First-principles data

Within DFT-PBEsol, the band of the antisymmetric Hf-O stretch of O bonded to two Hf and Mo (one mode per cell) at the reacting site before the step O-MoF5* + H2O → O-MoF4(OH)* + HF (earlier: MoF6 binds at O-H and loses F as HF) on hydroxylated monoclinic HfO2(-111), with 2.3 terminal OH and 2.3 bridging OH per nm² (1.3 nm² cell) (remark: other bonds also changed, which the equation doesn't show) is found to have a mean bond length ⟨r⟩ of the stretching bonds of 2.156 Å.
An O atom (bonded to 3 In and 1 Zn; 2.37 Å from the defect) at an O vacancy with one H 3.4 Å away (charge -1; as H on metal; the missing O was bonded to 2 In, 1 Ga and 1 Zn; the metals nearest to the vacant site are In at 1.9 Å, In at 1.9 Å, In at 2.5 Å, Zn at 2.5 Å and Ga at 3.3 Å) in a-In–Ga–Zn–O with cation ratio In:Ga:Zn = 3:1:1 was studied in LAK on r2SCAN geometries (remark: such values missed their lab check; a learned potential made the glass; metals trap two of the electrons, and in HSE06 such forms are almost never as stable as charge +1), where its NQCC C_Q for ¹⁷O equals 2.42 MHz.
the exchange reaction HfI4(g) + SiCl4(g) → HfClI3(g) + SiCl3I(g) was studied in PBE0-D3(BJ)//ωB97X-D3(BJ) (remark: not checked against measurements), where its enthalpy change of the reaction at 298 K equals 3.4 kJ/mol.
Within r2SCAN ΔSCF on r2SCAN+rVV10 geometries, a C atom (bonded to H and 2 C) of intact adsorbed RuCp2 on bare (0001)-oriented β-Si3N4 surface (coverage = 0.67/nm2) (remark: its lab check passed, but had no case like this; the surface is metastable, as it has a lower form; partly dissociated, with a bond stretched by over 18%; less sure, as electrons probably drifted into a level that the hole pulls down) is found to have a C 1s BE (vs. E_vac of the adsorbate-free surface, one-point calibration to experiment) of 289.93 eV.
Within r2SCAN on HSE06 geometries, O on As's site next to Se on As's site in zinc-blende GaAs (F-43m) (charge +1, spin 1/2, about Cs symmetry, nucleus: Se with 4 Ga at 2.54 to 2.58 Å, part of the defect, 2.58 Å from the atom with the most spin) (remark: this charge is never the stable one; the isotropic part lacks core polarization; in a test radical the isotropic part was over 25% off the all-electron value) is found to have a selenium-77 isotropic hfcc of 113 MHz and an axial part b of the ⁷⁷Se hyperfine interaction (A∥ = a_iso + 2b) of 22.3 MHz.
the reaction SiCl2N(C(CH3)(NCH3))(CH3)* → SiClN(C(CH3)(NCH3))(CH3)* + Cl* on Co/Si-terminated CoSi2(110) was studied in RPBE//rev-vdW-DF2 (remark: not checked against measurements), where its reaction energy with each species adsorbed separately equals -0.12 eV.
Within RPBE ΔSCF on r2SCAN+rVV10 geometries, a B atom (bonded to 3 Cl, and to N of the surface) of intact adsorbed BCl3 on bare cubic TaN(100), distorted (coverage 0.65 per nm²) (remark: its lab check passed, but had no case like this; the thin slab distorts; the surface is metastable, as it has a lower form; the slab is probably too thin, so it may be 0.4 eV off; a bond of the surface opens) is found to have an E_B(B 1s) (E_F = 0, calibrated to one experimental line) of 193.12 eV.
Within optB88-vdW//rev-vdW-DF2, the reaction Rh(MeCp)(chd)* → Rh(cyclo[C(CH2)CHCHCHCH])(chd)* + H* on Rh(211) precovered with 7.9 NH per nm² (1.78 nm² cell, chd: 1,3-cyclohexadiene) (remark: the same calculation in rev-vdW-DF2 missed its lab check on clean surfaces' barriers; it binds differently on the clean surface) is found to have a ΔΔE_TS (covered − clean, each vs. gas phase) of 2.91 eV.
Within DFT-r2SCAN, an In atom (bonded to 6 O at 2.12 to 2.30 Å) in a-In-Zn-O (cation ratio In:Zn = 1:1) (pristine structure from quench run 6) (remark: such values missed their lab check, which had only other elements; a learned potential made the glass) is found to have a ¹¹⁵In quadrupole coupling C_Q (eQV_zz/h) of -163 MHz and a quadrupolar asymmetry parameter η_Q of 0.58.
Interstitial Ta in α-Al2O3 (R-3c) (charge -1, spin 1, about C1 symmetry, nucleus: O with 4 Al at 1.83 to 1.98 Å, 3.28 Å from the atom with the most spin) was studied in r2SCAN on HSE06 geometries (remark: this charge is never the stable one; the ground state is unsure; in a test radical the isotropic part was over 25% off the all-electron value), where its ¹⁷O hyperfine coupling (A_xx + A_yy + A_zz)/3 equals -11.0 MHz and its ¹⁷O anisotropic hfi parameter (A∥ − a)/2 equals -1.63 MHz.
Within optB88-vdW//rev-vdW-DF2, the reaction Ni(Me-amd)2(g) + 4 H2O2(g) → Ni(s) + 4 CO2(g) + 4 HCN(g) + 11 H2(g) (Me-amd: N,N'-dimethylacetamidinate) (remark: this method missed its lab check, putting depositions too far uphill) is found to have an electronic energy change of the reaction, ΔE of -3.92 eV, a Gibbs free energy of reaction at 200 °C and 1 bar partial pressure of each gas of -14.90 eV, a Gibbs free energy of reaction at 300 °C and 1 bar partial pressure of each gas of -16.68 eV and a Gibbs free energy of reaction at 400 °C and 1 bar partial pressure of each gas of -18.47 eV.
Within optB88-vdW//rev-vdW-DF2, the reaction RuCp2* + H* → Ru(Cp)* + CpH* on Al/Ru-terminated RuAl(110) (remark: the same calculation in rev-vdW-DF2 missed its lab check; the path may rise further; a lower path, on which other bonds change too, may exist; only an estimate, as no saddle converged) is found to have a ΔE‡ from the separately adsorbed reactants of 1.15 eV.
Within PBEsol on HSE06 geometries, substitutional zinc on the zirconium site (Zn_{Zr}) in monoclinic O2Zr (P21/c, #14) (charge -1, spin 1/2, about C1 symmetry, nucleus: Zr with 7 O at 2.08 to 2.20 Å, 2.08 Å from the atom with the most spin) (remark: this charge is never the stable one; the isotropic part lacks core polarization) is found to have a Zr-91 spin-dipolar hyperfine constant A_dip (A∥ = A_iso + 2A_dip) of -0.32 MHz.
An O atom (bonded to 2 Ga and 1 Zn; 3.90 Å from the defect) at an O vacancy holding one H (charge -1; as H on metal; the missing O was bonded to 1 In, 1 Ga and 2 Zn; nearest metals In at 1.6 Å, Ga at 1.6 Å, Zn at 2.5 Å, Ga at 2.9 Å and Zn at 2.9 Å) in amorphous In-Ga-Zn oxide (In:Ga:Zn = 1:1:2) was studied in HSE06 on r2SCAN geometries (remark: such values missed their lab check; a learned potential made the glass; metals trap two of the electrons, and in HSE06 such forms are almost never as stable as charge +1), where its NQCC C_Q for ¹⁷O equals 5.54 MHz.
Within CCSD(T)//ωB97X-D3(BJ), gas-phase negative ion formation via e⁻ + NbF3Cl2 → NbF2Cl2 + F⁻ (remark: not checked against measurements) is found to have a 0 K thermochemical threshold energy of 1.56 eV.
Within DFT (LDA), wurtzite AlN with Mg on 25% of the cation sites and Ge on 25% of the cation sites (stress-free, one quasi-random Al24Mg12Ge12N48 cell, lowest unconstrained path found for polarization reversal in 48 formula units) (remark: not checked against measurements) is found to have a polarization switching barrier of 92.6 meV per formula unit.
Within transition-state theory on HSE06-D3(BJ)//r2SCAN+rVV10 with a CCSD(T) cluster correction, the reaction Si-H* + AlMe3 → Si-AlMe2* + CH4 (ligand exchange on a hydrogen-ended surface) on 4H-polytype SiC(0001) carrying one H on every surface Si atom (calculated in a cell of 0.98 square nanometers) (remark: not checked against measurements; on the hexagonally stacked one of this polytype's two terraces) is found to have a log10 reaction rate (s⁻¹ per free site, from the gas, 1 Torr, 100 °C) of -19.8, a log10 reaction rate (s⁻¹ per free site, from the gas, 1 Torr, 200 °C) of -15.8, a log10 reaction rate (s⁻¹ per free site, from the gas, 1 Torr, 300 °C) of -13.1, a log10 reaction rate (s⁻¹ per free site, from the gas, 1 Torr, 400 °C) of -11.2, a base-10 logarithm of the forward reaction rate constant (s⁻¹) from the adsorbed complex at 100 °C of -13.5 and a base-10 logarithm of the forward reaction rate constant (s⁻¹) from the adsorbed complex at 200 °C of -8.2.
Within r2SCAN-D4/SMD//B3LYP-D4, Si–N bond cleavage in SiF3-NHSi(CH3)3 (a cluster model of SiCN) by HF in aqueous solution (3 additional explicit H₂O, etchant at 1 mol L⁻¹, associative reaction path) (remark: this method missed its lab check; the change with temperature is unreliable; ωB97M-V's Si-N barriers are far below those from measured etch rates) is found to have a log10(k_Eyring/s⁻¹) per bond at 80 °C with 1 mol/L etchant of 3.6.
Within rev-vdW-DF2//r2SCAN+rVV10, the etch step *Co + *F → CoF(g) (the Co is an adatom, and takes F from the terrace) on Co(0001) with 1.2×10¹⁴ cm⁻² F adsorbed on the terrace (simulation cell with a 0.84 nm² cross-section parallel to the surface) (remark: not checked against measurements; its electronic state is in doubt) is found to have a reaction energy with the product kept adsorbed in its lowest-energy geometry found of -0.33 eV.
Within LAK + Landauer transport, solute P at the Σ11 (113) [1-10] symmetric tilt boundary of a bcc Mo bicrystal (on Mo sites, solute coverage 1.01 atoms/nm²) (remark: the same calculation in r2SCAN missed its lab check on pure metals' clean boundaries; may not be converged) is found to have a solute-induced increase in specific grain boundary resistance of 0.007 fΩ m², a specific resistance of 0.917 fΩ m², a mean reflection coefficient for electrons of 51.9 % and an area-normalised Landauer conductance, G/A of 0.5655 ×10¹⁵ S/m².
Substitutional magnesium on the scandium site (Mg_{Sc}) in bixbyite O3Sc2 (6-fold O-coordinated Sc site, mean distance 2.12 Å, total magnetic moment 1 μB for q = 0 and 0 μB for q = -1, metastable configuration for q = -1) was studied in DFT-r2SCAN (remark: the same atoms are lower as another defect; from an extrapolated curve; such barriers missed their lab check, and real ones can be far lower), where its classical barrier for hole capture at charge state -1 (configuration-coordinate diagram) equals 0.09 eV and its E_b (Marcus), hole capture, q = -1 equals 0.11 eV.
The etch step (*Ge)SiH2Cl + HF(g) → *GeH + SiH2ClF(g) (HF breaking the last Si-Ge back bond) on Ge(111) surface with each topmost Ge atom bonded to one H atom (computational cell spanning 1.25 nm² in the surface plane) was studied in transition-state theory on HSE06-D3(BJ)//r2SCAN+rVV10 with a CCSD(T) cluster correction (remark: r2SCAN+rVV10 missed its lab check on barriers), where its log10 reaction rate (s⁻¹ per free site, from gas, 1 Torr, 25 °C) equals -23.7, its log10 reaction rate (s⁻¹ per free site, from gas, 1 Torr, 250 °C) equals -12.4, its log10 reaction rate (s⁻¹ per free site, from gas, 1 Torr, 600 °C) equals -6.3 and its log10 k (k in s⁻¹, reaction from the adsorbed state, 25 °C) equals -17.1.
Within PBE0-D3(BJ)/SMD//B3LYP-D4, Si–N bond cleavage in SiH(OH)2-NHSiH3 (a silicon nitride cluster model) by OH⁻ with N(CH3)4⁺ in aqueous solution (reactants plus 3 explicit H2O, preformed etchant complex conc. 1 M, associative mechanism) (remark: this method missed its lab check; the change with temperature is unreliable; ωB97M-V's Si-N barriers are far below those from measured etch rates) is found to have a log10 of the Eyring rate constant per bond (s⁻¹) at 80 °C and 1 M preassociated etchant of 3.8.
Within HISS, self-trapped holes (a peroxide at charge +2) in amorphous In-Zn oxide (In:Zn = 5:1) (on atoms near (within a few Å of) an O site of the highest valence state, which started with In bonds of 2.16, 2.16, 2.25 and 2.49 Å) (remark: a learned potential made the glass; not checked against measurements, and a related check on crystals missed; a single hole may be bound too weakly; one site in one model) is found to have a (1+/2+) defect level below the bottom of the conduction band of 1.29 eV, a (0/1+) defect level below the bottom of the conduction band of 1.79 eV, a (1+/2+) defect level above the top of the valence band of 1.62 eV and a (0/1+) defect level above the top of the valence band of 1.13 eV.
Within DFT-r2SCAN, an O atom (bonded to 4 In; 3.94 Å from the defect) at interstitial H (charge -1; as H on metal; nearest metals In at 1.7 Å, In at 2.0 Å, In at 3.0 Å, In at 3.3 Å and In at 3.4 Å) in a-In-Ga-O (cation ratio In:Ga = 3:1) (remark: not checked against measurements; a learned potential made the glass; usually not the lowest form at this charge; without the cell's charged background, about 0.2 eV higher per unit of positive charge; with the core hole its sign may differ) is found to have a ΔE_B(O 1s, initial state) with respect to the pristine-film O average of -0.49 eV and an O 1s binding energy shift without final-state effects, relative to the same atom in the absence of the defect of 0.05 eV.
a free-standing (101) film of 8 cation layers cut from polar orthorhombic (Pca21) Hf0.5Zr0.5O2 (polar axis c, Hf and Zr in alternate planes, at -3% biaxial strain, bare) was studied in one-shot HSE06 on r2SCAN+rVV10 orbitals and geometries (remark: not checked against measurements; includes the effect of the field from its faces' net charge; it may have no barrier to the lower form; only metastable), where its surface excess energy per unit area, averaged over both sides and referenced to the equally strained crystal equals 1.848 J m⁻² and its formation energy from unstrained monoclinic (P21/c) bulk equals 643.8 meV per cation.
a Ge vacancy with added 3 H near the interface of pseudomorphic Si0.5Ge0.5 on Si(001) (distance from interface 1 into the Si0.5Ge0.5: 3.5 Å) was studied in DFT-HSE06 (remark: one site in one model; shallow levels aren't counted), where its equilibrium charge state with E_F = E_VBM of Si0.5Ge0.5 equals 0.00 e and its stable charge state at the CBM of Si0.5Ge0.5 equals -1 e.
Within PBEsol on rescaled r2SCAN geometries, an isolated 1.05 nm thick (100) slab of AlOs (Pm-3m, #221) (7 atomic planes, both outermost planes Al, [011] transport at 300 K) (remark: not checked against measurements) is found to have a Sharvin conductance per unit width with E_F shifted by -0.2 eV of 13.2 G₀/nm, a Sharvin conductance per unit width with E_F shifted by -0.1 eV of 13.1 G₀/nm, a Sharvin conductance per unit width with E_F shifted by +0.1 eV of 10.6 G₀/nm and a Sharvin conductance per unit width with E_F shifted by +0.2 eV of 8.25 G₀/nm.
The band of the Si-O stretch of O bonded to Mg and Si (the lower in wavenumber of 2 such; one mode per cell) at the reacting site before the step Mg-O-H* + HfCl4 → Mg-O-HfCl3* + HCl (earlier: MgCp2 binds at O-H and loses Cp as CpH, then H2O replaces the grafted group's Cp with OH, releasing CpH) on SiO2(101) (α-cristobalite, 4.9 single silanols/nm²) (cell covering 1.6 square nanometres) was studied in DFT-PBEsol (remark: such values missed their lab check in r2SCAN+rVV10; other bonds also changed, which the equation doesn't show), where its harmonic frequency equals 1029 1/cm.
An N atom (in C4H12N2Ti; bonded to 2 C and Ti; accepting an H bond from O; one of 2 alike) of the adsorbed product of the step O-H* + O-Ti(NMe2)3* → (O)2Ti(NMe2)2* + HNMe2 (earlier: Ti(NMe2)4 binds at O-H and loses NMe2 as HNMe2) on (0001) face of hexagonal-phase La2O3 after hydroxylation, with OH at an areal density of 10.0 nm⁻² (coverage = 0.83/nm2) was studied in PBEsol ΔSCF on r2SCAN+rVV10 geometries (remark: its lab check passed, but had no case like this; one of several forms of this termination; the surface is metastable, as it has a lower form; the product may have lower forms; a little less sure, as it converged slowly), where its N 1s BE (vs. E_vac of the adsorbate-free surface, one-point calibration to experiment) equals 401.68 eV.
The carbon–nitrogen complex (C_{N}–N_{O}) in sinoite (N2OSi2) (ground-state configuration in each charge state) was studied in DFT-r2SCAN (remark: not checked against measurements), where its relaxation volume in charge state 0 equals 0.5 Å³, its dE_f/dε for biaxial strain in the (001) plane, tension positive, q = 0 equals 74 meV/% and its ∂E_form/∂ε for [100] uniaxial loading with free lateral relaxation, tensile strain positive, charge 0 equals 99 meV/%.
One impact of a neutral 25 eV Ar atom on pristine Ru(0001) (normal incidence, impact parameters 1.49 and 1.54 Å to two top-layer Ru atoms, slab at 0 K, depth measured from the topmost host atom, positive inward) was studied in r2SCAN molecular dynamics (remark: one trajectory, not a mean), where its projectile depth in the 36.4 fs snapshot equals -0.53 Å, its projectile depth in the 74.8 fs snapshot equals -0.90 Å, its projectile depth in the 95.2 fs snapshot equals -1.56 Å, its projectile depth in the 113.2 fs snapshot equals -2.21 Å, its projectile depth in the 147.4 fs snapshot equals -3.51 Å and its projectile depth in the 164.4 fs snapshot equals -4.15 Å.